At the HSE06 level, tetragonal CsGaI4 (cesium tetraiodogallate) (space group I-4, No. 82) shows a calculated least direct gap of 3.95 eV. According to r²SCAN+D4, monoclinic Hg3CdCl4 (space group C2/m, No. 12) has a formation energy of -0.8 eV/atom. According to PBE, rhombohedral Ho3Au4 (space group R-3, No. 148) (remark: 4f moments left out) has a magnetic moment of 0.0 μB/atom. At the r²SCAN+U level, triclinic Cs3NiO2(O2)2 (space group P-1, No. 2) shows a density of 3.95 g/cm³ and an energy above competing phases of 12 meV/atom.